First-principles data

Formula, System, Theory, Remark, Result
"amorphous Si2N2O with 1.7 NH2, 3.4 OH and 3.4 NH per nm²", "Br atom (bonded to Hf; one of 4 alike) of intact adsorbed HfBr4, coverage 0.85 per nm²", PBEsol ΔSCF on r2SCAN+rVV10 geometries, "not checked against measurements; one small patch, and a learned potential made the glass; the surface is metastable, as it has a lower form", core-level Br 3d5/2 binding-energy shift (relative to Br bonded to Hf in gaseous HfBr4) -2.29 eV
(010) β-Ga2O3 hydroxylated to 5.8 bridging and 5.8 terminal OH/nm², "Br atom (bonded to Ga of the surface; accepting 3 H bonds from O) of reacted HBr (split into Br (on Ga) and H (on O)), adsorbed at an areal density of 0.73/nm²", HSE06 ΔSCF on r2SCAN+rVV10 geometries, not checked against measurements; other products may be lower, core-level Br 3d5/2 binding-energy shift (relative to Br bonded to H in gaseous HBr) -3.67 eV
"hydroxylated monoclinic HfO2(-111), with 2.3 terminal OH and 2.3 bridging OH per nm²", "Br atom (in Br3Si; bonded to Si) of reacted SiBr4 (split into Br3Si (on Hf and O) and Br (on Hf)), coverage 0.76 per nm²", r2SCAN ΔSCF on r2SCAN+rVV10 geometries, not checked against measurements; other products may be lower, core-level Br 3d5/2 binding-energy shift (relative to Br bonded to Si in gaseous SiBr4) -2.66 eV; initial-state part of the Br 3d5/2 shift (relative to Br bonded to Si in gaseous SiBr4) -1.58 eV; final-state (screening) part of the Br 3d5/2 shift (relative to Br bonded to Si in gaseous SiBr4) -1.08 eV
bare β-Si3N4(10-10), "Br atom (bonded to H, and to Si of the surface) of intact adsorbed HBr, coverage 0.76 per nm²", HSE06 ΔSCF on r2SCAN+rVV10 geometries, "not checked against measurements; at best metastable, as a reacted form is lower; less sure, as electrons probably drifted into a level that the hole pulls down", core-level Br 3d5/2 binding-energy shift (relative to Br bonded to H in gaseous HBr) 0.71 eV